Simulation summary

1. the gas-phase dissociative ionization e⁻ + SiH(SiH3)2 → Si(SiH3)2⁺ + H + 2 e⁻: PBE0-D3(BJ)//ωB97X-D3(BJ) (remark: not checked against measurements) thermochemical threshold at 0 K 10.85 eV
2. electron-impact fragmentation of SiH₃I gas into the cation SiH₂I⁺ and the atomic anion H⁻: r2SCAN-D4//ωB97X-D3(BJ) (remark: not checked against measurements) thermochemical threshold at 0 K 10.72 eV
3. H-loss channel forming SeI⁻ in DEA to gaseous SeHI: B2GP-PLYP-D3(BJ)//ωB97X-D3(BJ) (remark: not checked against measurements) thermochemical threshold at 0 K 0.45 eV
4. gas-phase electron-impact dissociative ionization SiH₂F₂ + e⁻ → F⁺ + SiH₂F + 2e⁻: CCSD(T)//ωB97X-D3(BJ) (remark: not checked against measurements) thermochemical threshold at 0 K 24.18 eV
5. gas-phase dissociative ionization e⁻ + Sn(tBu)(NMe2)2 → Sn(tBu)(NMe2)⁺ + NMe2 + 2 e⁻: r2SCAN-D4//ωB97X-D3(BJ) (remark: not checked against measurements) thermochemical threshold at 0 K 7.92 eV
6. gas-phase electron-impact dissociative ionization IrBr(CO)₃ + e⁻ → CO⁺ + IrBr(CO)₂ + 2e⁻: B2GP-PLYP-D3(BJ)//ωB97X-D3(BJ) (remark: not checked against measurements) thermochemical threshold at 0 K 15.59 eV
7. gas-phase ion-pair formation e⁻ + n-C3F7OCH3 → CH3OCFCF2CF3⁺ + F⁻ + e⁻, parent molecule: heptafluoropropyl methyl ether: PBE0-D3(BJ)//ωB97X-D3(BJ) (remark: not checked against measurements) thermochemical threshold at 0 K 9.24 eV
8. gas-phase dissociative ionization e⁻ + ZrEtCl3 → ZrEtCl2 + Cl⁺ + 2 e⁻: ωB97M-V//ωB97X-D3(BJ) (remark: not checked against measurements) thermochemical threshold at 0 K 18.05 eV
9. the gas-phase dissociative electron attachment e⁻ + TiCpMe2 → TiMe2⁻ + Cp: PBE0-D3(BJ)//ωB97X-D3(BJ) (remark: not checked against measurements) thermochemical threshold at 0 K 3.58 eV
10. gas-phase electron-impact dissociative ionization B(CF₃) + e⁻ → B⁺ + CF₃ + 2e⁻: r2SCAN-D4//ωB97X-D3(BJ) (remark: not checked against measurements) thermochemical threshold at 0 K 11.81 eV
11. gas-phase electron-impact dissociative ionization MoO₂(NH₂) + e⁻ → NH₂⁺ + MoO₂ + 2e⁻: PBE0-D3(BJ)//ωB97X-D3(BJ) (remark: not checked against measurements) thermochemical threshold at 0 K 15.22 eV
12. electron-impact fragmentation of TaHF₂ gas into the cation TaF₂⁺ and the atomic anion H⁻: B2GP-PLYP-D3(BJ)//ωB97X-D3(BJ) (remark: not checked against measurements; a ground state's spin is unsure) thermochemical threshold at 0 K 10.63 eV
13. the gas-phase dissociative electron attachment e⁻ + SBr2 → SBr⁻ + Br: ωB97M-V//ωB97X-D3(BJ) (remark: not checked against measurements) thermochemical threshold at 0 K -0.50 eV
14. the gas-phase ion-pair formation e⁻ + RhMeCl → RhMe⁺ + Cl⁻ + e⁻: CCSD(T)//ωB97X-D3(BJ) (remark: not checked against measurements; spin-contaminated) thermochemical threshold at 0 K 7.65 eV
15. the gas-phase dissociative electron attachment e⁻ + GaHFCl → GaFCl + H⁻: PBE0-D3(BJ)//ωB97X-D3(BJ) (remark: not checked against measurements) thermochemical threshold at 0 K 2.60 eV
16. the gas-phase ion-pair formation e⁻ + Ru(CO)(NH3) → Ru(NH3)⁻ (as loosely held pieces) + CO⁺ + e⁻: ωB97M-V//ωB97X-D3(BJ) (remark: not checked against measurements) thermochemical threshold at 0 K 16.12 eV